{"compound": "Al2B3N5", "space_group": "R3m", "system": "at 5 GPa", "method": "SCAN0", "calculated electronic band gap [eV]": 5.14}
{"compound": "MgMn2O8", "space_group": "P-3m1", "method": "r2SCAN+D3(BJ)", "a [angstrom]": 5.552, "c lattice constant [angstrom]": 5.526, "crystal density [g cm⁻³]": 2.951, "average nearest-neighbor distance ⟨dNN⟩ [angstrom]": 1.629}
{"compound": "TaP", "space_group": "I41md", "system": "uniaxial strain ∥ [001]: -1.2%", "method": "PET-MAD-S 1.6 (machine-learned potential)", "cell volume per atom [Å^3/atom]": 15.6}
{"compound": "Al4N3P", "space_group": "P-43m", "system": "+0.75% equibiaxial strain in (001)", "method": "PBEsol", "cell volume per atom [Å^3/atom]": 12.7}
{"compound": "InAuSc2", "space_group": "P4/mmm", "system": "at 1 GPa", "method": "TASK", "density of states within about 0.2 eV of the Fermi energy [states/eV per atom]": 0.557}
{"compound": "ordered Si0.5Ge0.5O2", "space_group": "Pnc2", "method": "LAK", "calculated direct gap Eg,dir [eV]": 4.607}
{"compound": "Ni3Pt3Co3WMn2", "space_group": "P-1", "method": "LDA", "density of states within about 0.4 eV of the Fermi energy [states/eV per atom]": 1.112, "spin polarisation near the Fermi level [%]": 7.78, "largest local magnetic moment (spin contribution) [μ_B]": 3.168}
{"compound": "PdMoHf2", "space_group": "P4/mmm", "method": "MACE-MPA-0 (machine-learned potential)", "cell volume per atom [Å^3/atom]": 18.2}
{"compound": "Al6WO12", "space_group": "R-3", "method": "r2SCAN+D3(BJ)-ATM", "remark": "doubtful: it includes the strain energy of another functional's geometry", "formation energy per atom [eV per atom]": -3.00}
{"compound": "CuTi2B2", "space_group": "P4/mbm", "method": "PBEsol", "frequency of the lowest Γ-point optical mode (negative values denote imaginary frequencies) [cm^-1]": 158.0, "basal-plane resistivity due to electron-phonon scattering at room temperature [micro-ohm cm]": 33.76, "c-axis electron-phonon resistivity at room temperature [micro-ohm cm]": 72.09, "λep": 0.505, "electron mean free path at room temperature [nm]": 3.816}
{"compound": "HfPt4Se9Te", "space_group": "P3m1", "system": "+0.8% biaxial strain in the (0001) plane", "method": "r2SCAN+rVV10+SOC", "cell volume per atom [Å^3/atom]": 22.5}
{"compound": "ZnMg2O3", "space_group": "P-6m2", "method": "AM05", "remark": "doubtful: it includes the strain energy of another functional's geometry", "formation energy per atom [eV per atom]": -2.17}
{"compound": "Bi2Ga4AsSb", "space_group": "P3m1", "method": "AM05", "remark": "doubtful: it includes the strain energy of another functional's geometry", "formation energy per atom [eV per atom]": -0.04}
{"compound": "Mg4Cl3FAt4", "space_group": "I-42m", "method": "BEEF-vdW", "cell volume per atom [Å^3/atom]": 30.3}
{"compound": "CrIrS", "space_group": "Cmcm", "method": "rVV10", "remark": "without LO-TO splitting", "highest Γ-point phonon frequency [cm^-1]": 350}
{"compound": "GaAlN2", "space_group": "P-4m2", "system": "at 7.5 GPa", "method": "M05", "calculated electronic band gap [eV]": 5.34}
{"compound": "Lu2B2O4SeS", "space_group": "Cm", "method": "AK13", "calculated direct gap Eg,dir [eV]": 4.208}
{"compound": "CrVNb4C2N4", "space_group": "Cm", "method": "PET-OMat-S (machine-learned potential)", "formation energy per atom [eV per atom]": -0.69}
{"compound": "GaCo2LiO4", "space_group": "I-42m", "method": "r2SCAN", "remark": "not the ground state", "cell volume per atom [Å^3/atom]": 11.3}
{"compound": "MgRuIrAl", "space_group": "F-43m", "method": "r2SCAN", "formation energy per atom [eV per atom]": -0.50}
{"compound": "PdNiIn2", "space_group": "Fm-3m", "method": "PBEsol+DMFT", "highest long-lived on-site d-electron moment in the paramagnetic (PM) phase [μ_B]": 0.056, "largest instantaneous d-shell magnetic moment [μ_B]": 0.931, "mass enhancement factor": 1.180}
{"compound": "MgTiIrAl", "space_group": "F-43m", "method": "DSH", "calculated electronic band gap [eV]": 1.36}
{"compound": "Ni2AuW", "space_group": "I-4m2", "method": "vdW-DF3-opt2", "calculated electronic band gap [eV]": 0.00}
{"compound": "AlNi2Mo", "space_group": "P4/mmm", "method": "MACE-MPA-0 (machine-learned potential)", "G_VRH [GPa]": 88.31, "aggregate Young's modulus Y (VRH) [GPa]": 232.1, "elastic stiffness c11 [GPa]": 296.1, "elastic stiffness c12 [GPa]": 159.3, "elastic stiffness c13 [GPa]": 173.1, "elastic stiffness c33 [GPa]": 270.1}